First-principles data

Crystal & Method & Net Bader charge on the adsorbate [e] & Work function change on adsorption (one adsorbate per 1.02 nm²) [eV] & Highest harmonic wavenumber of the adsorbate [cm-1] \\
\hline
SiCl$_{3}$* on Ru(0001) & rev-vdW-DF2 & -0.16 & -0.04 & 529 \\